Calculations on substitutional lead on the barium site (Pb_{Ba}) in rhombohedral BaTiO3 (each chemical potential set to the energy per atom of the pure element) with HSE06 hybrid DFT (remark: not checked against measurements) yield a formation energy with Fermi level in mid gap of 4.43 eV, a most stable charge with Fermi level in mid gap of 0.00 e, a formation energy with Fermi level at valence band top (charge +2) of 3.18 eV and a formation energy with Fermi level at valence band top (charge 0) of 4.43 eV.

With rev-vdW-DF2 with HSE06 band edges, we obtain for substitutional rhodium on the zinc site (Rh_{Zn}) in zinc blende ZnSe (each chemical potential set to the energy per atom of the pure element) (remark: not checked against measurements) a formation energy with Fermi level in mid gap of 2.73 eV and a most stable charge with Fermi level in mid gap of 0.00 e.

With r2SCAN+rVV10 with HSE06 band edges, we obtain for an argon interstitial defect (Ar_{i}) in B3 AlSb (each chemical potential set to the energy per atom of the pure element) (remark: a lower state may be missing; not checked against measurements) a formation energy with Fermi level in mid gap of 3.04 eV and a most stable charge with Fermi level in mid gap of 0.00 e.

With rev-vdW-DF2 with HSE06 band edges, we obtain for Al on Mg's site in Mg3CdTe4 in P-43m (an ordered alloy, with the pure elements as reservoirs) (remark: not checked against measurements) a formation energy with Fermi level in mid gap of 0.96 eV and a most stable charge with Fermi level in mid gap of 1 e.

With HSE06 hybrid DFT, we obtain for W on Ga's site in Ga7AlAs8 in F-43m (an ordered alloy, on the 4a site with 4 As neighbours at a mean 2.46 Å, with the pure elements as reservoirs) (remark: a hybrid suits this metal reservoir poorly; not checked against measurements) a formation energy with Fermi level in mid gap of 3.56 eV, a most stable charge with Fermi level in mid gap of 1 e, a formation energy with Fermi level at valence band top (charge +1) of 2.81 eV, a formation energy with Fermi level at valence band top (charge 0) of 3.74 eV and a formation energy with Fermi level at valence band top (charge -1) of 5.17 eV.

With HSE06 hybrid DFT, we obtain for substitutional calcium on the zinc site (Ca_{Zn}) in zinc blende ZnS (each chemical potential set to the energy per atom of the pure element) (remark: not checked against measurements) a formation energy with Fermi level in mid gap of -1.31 eV, a most stable charge with Fermi level in mid gap of 0.00 e and a formation energy with Fermi level at valence band top (charge 0) of -1.31 eV.